## clean Si(100)-p(2×2) with buckled dimers, surface Si atom (bonded to 3 Si, and to C of the adsorbate; 0.2 Å below the adsorbate-free surface's top heavy atom) beside reacted GaEt3 (split into C4H10Ga (on Si) and C2H5 (on Si)), adsorbed at an areal density of 0.85/nm²
HSE06 ΔSCF on r2SCAN+rVV10 geometries results
remark: its lab check passed, but had no case like this; other products may be lower
Si 2p3/2 core-level binding energy (CLBE, from the surface's pre-adsorption vacuum level, aligned to one measured peak): 104.67 eV
binding energy offset of the silicon 2p3/2 photoemission peak from the substrate's own peak: 0.38 eV

## amorphous SiO2 with 4.1 OH per nm², Si atom (in a molecule with no bond to the surface; bonded to 4 O) of intact adsorbed Si(OEt)4, coverage 0.69 per nm²
HSE06 ΔSCF on r2SCAN+rVV10 geometries results
remark: its lab check passed, but had no case like this; one small patch, and a learned potential made the glass; the surface is metastable, as it has a lower form
Si 2p3/2 core-level binding energy (CLBE, from the surface's pre-adsorption vacuum level, aligned to one measured peak): 108.04 eV
binding energy offset of the silicon 2p3/2 photoemission peak from the substrate's own peak: -0.87 eV

## bare NiSi(010), in the setting Pnma, whose b is the shortest axis, surface Si atom (bonded to 4 Ni and Si, and to C of the adsorbate; level with the adsorbate-free surface's top heavy atom) beside intact adsorbed acetic acid, coverage 0.89 per nm²
r2SCAN ΔSCF on r2SCAN+rVV10 geometries results
remark: its lab check passed, but had no case like this; the thin slab distorts; the surface is metastable, as it has a lower form; at best metastable, as a reacted form is lower
binding energy of the Si 2p3/2 photoemission line (zero at the Fermi level, calibrated using one measured line): 99.18 eV
binding energy offset of the silicon 2p3/2 photoemission peak from the substrate's own peak: -0.39 eV
initial-state Si 2p3/2 chemical shift referenced to the substrate signal: -0.38 eV
core-hole screening contribution to the Si 2p3/2 BE shift relative to the substrate signal: -0.01 eV

## bare CoSi2(111), ending in a Si-Co-Si trilayer, surface Si atom (bonded to 3 Co and Si, and to W of the adsorbate; level with the adsorbate-free surface's top heavy atom; one of 2 alike) beside reacted W(CO)6 (split into C5O5W (on Co and Si) and CO (on Co)), coverage 0.91 per nm²
RPBE ΔSCF on r2SCAN+rVV10 geometries results
remark: its lab check passed, but had no case like this; other products may be lower
binding energy of the Si 2p3/2 photoemission line (zero at the Fermi level, calibrated using one measured line): 99.01 eV
binding energy offset of the silicon 2p3/2 photoemission peak from the substrate's own peak: -0.49 eV